Simulation summary

At the rVV10 level, rhombohedral As2 Ba1 Te4 in R-3m shows a cell volume per atom of 33.2 Å³/atom.